When initially bare Rh(111), after adsorbing 4.0 Cl per nm² (0.75 nm² cell) is calculated with r²SCAN+rVV10 (remark: from a provisional projection; r2SCAN+rVV10's magnetism here may be an artefact), the mean Cl-Rh ICOHP (added Cl bonded to 3 Rh, in an fcc hollow) is -1.82 eV and the mean Cl-Rh bond order ICOBI (added Cl bonded to 3 Rh, in an fcc hollow) is 0.26.